harmonic transition-state theory on optB88-vdW//rev-vdW-DF2 predicts that the decomposition of CH3OH* to CH2OH* + H* over Ru(0001) in the presence of coadsorbed cyclopentadienyl (Cp) at 1.9 nm⁻² (slab area 1.59 × 10⁻¹⁴ cm² per cell) (remark: the same calculation in rev-vdW-DF2 missed its lab check on clean surfaces' barriers; any barrier to entering the layer is left out) has a log10 of the reaction probability per collision from the gas (300 °C, if the layer doesn't block it) of -4.8. harmonic transition-state theory on r²SCAN+rVV10//rev-vdW-DF2 predicts that the reaction Rh(Me-amd)(CO)2* → Rh(Me-amd)(CO)* + CO* on Rh(111) precovered with 23.5 B per nm² (1.57 nm² cell, Me-amd: N,N'-dimethylacetamidinate) (remark: the same calculation in rev-vdW-DF2 missed its lab check on clean surfaces' barriers; the layer has a lower arrangement that the search missed; the surface itself rearranges; the search may have missed a lower arrangement of the layer; the slab's lower magnetic state isn't used; may be too fast, as any rise to the separated fragments isn't counted) has a log10 of the reaction probability per collision from the gas (300 °C) of 0.0. harmonic transition-state theory on r²SCAN+rVV10//rev-vdW-DF2 gives the reaction MoH2Cp2* → MoH2(cyclo[CCHCHCHCH])(Cp)* + H* on Mo(110) (remark: the same calculation in rev-vdW-DF2 missed its lab check on barriers; it probably has a faster way to split) a log10 of the reaction probability per collision from the gas (300 °C) of 0.0. harmonic transition-state theory on RPBE//rev-vdW-DF2 gives the reaction Ir(EtCp)(chd)* → Ir(chd)* + (EtCp)* on Ir(211) precovered with 7.7 O per nm² (1.82 nm² cell, chd: 1,3-cyclohexadiene) (remark: the barrier may be too high, as the path starts above the reactants' lowest state; may be too fast, as any rise to the separated fragments isn't counted) a log10 of the reaction probability per collision from the gas (300 °C, if the layer doesn't block it) of -29.0.